Task: estimate the r²SCAN (VASP) result for Hf_Si at the (4,1) SF on (0001) in silicon carbide (P6<sub>3</sub>mc) (4H polytype, Zhdanov numbers counted towards the Si face, charge 0).
Answer: relaxation volume at a bulk-like site far from the fault plane 10.1 Å³